Computed values

r2SCANh gives NiO(OH) [Cm, No. 8] a calculated bandgap energy of 1.06 eV. In the lab, NiO(OH) (phase not stated) shows an optical gap of 1.75 eV (approximate, n-type, charged electrode material, optical absorption).
DFT (r2SCAN) gives Bi16Ti15WO56 [P-1, No. 2] (remark: the magnetic order is undecided) a largest site-resolved magnetic moment of 0.52 μB and a saturation magnetization of 0.02 T.
G0W0 from r2SCAN gives MgCd4S5 [I-4, No. 82] a one-shot GW band gap of 2.91 eV.
DFT (r2SCAN) predicts that a (11-23)-oriented surface of Sm2Rh3Ge [R-3m, No. 166] has a surface energy γ of 1.50 J m⁻².
DFT (r2SCAN) gives Ti4In3 [I4/mmm] a largest site-resolved magnetic moment of 1.11 μB, a saturation magnetization of 0.00 T, a magnitude of the spin polarisation of the Fermi-level density of states of 0.00 % and an energy gain of the FM state over the most stable alternative spin configuration of -20 meV per magnetic atom.
DFT (r2SCAN) predicts that Pd2Cu [I4/mmm, No. 139] has a calculated bandgap energy of 0.00 eV.
r2SCAN+rVV10 predicts that Rh7TaSe36Cl24 [P1, No. 1] (remark: the magnetic order is undecided) has a net magnetization of 0.03 μB/atom.
DFT (r2SCAN) gives a B(i) center in W2N3 [Cm, No. 8] an E_bind (single B interstitial) of -1.51 eV, a volume change on inserting one B atom of 3.1 Å³ and a change in the cell's net magnetic moment due to a single boron interstitial of 0.00 μB.
r2SCAN+rVV10 predicts that La2GaN3 [C2/c] has a cell volume per atom of 15.4 Å³/atom.
DFT (r2SCAN) gives K3Tl(TeO3)2 [P-3, No. 147] a cell volume per atom of 20.5 Å³/atom.
HSE06+D3 gives ZnPSeS2 [C2/m, No. 12] a calculated smallest valence-to-conduction band separation at the same k-point of 3.05 eV, a calculated band gap in the presence of spin-orbit coupling of 2.90 eV, a density ρ of 3.97 g/cm^3 and an energy relative to the most stable decomposition products of 7 meV atom⁻¹.
r2SCAN0 predicts that Sr4HfO6 [R-3c, No. 167] has a net magnetization of 0.00 μB/atom.
DFT (LDA) predicts that a (103)-oriented surface of Sc3HfSi8 [Pmm2, No. 25] has a surface energy γ of 1.78 J m⁻².
DFT (r2SCAN) gives Pd2AgAl [P4/mmm] a bulk elastic modulus of 147 GPa.
hybrid DFT (HSE06) predicts that Cu3Ga3Te4Se2 [C2, No. 5] has a calculated smallest valence-to-conduction band separation at the same k-point of 1.31 eV and a calculated band gap in the presence of spin-orbit coupling of 1.11 eV.
DFT (r2SCAN) predicts that Zn(BF4)F [C2/c, No. 15] has a bulk elastic modulus of 33 GPa.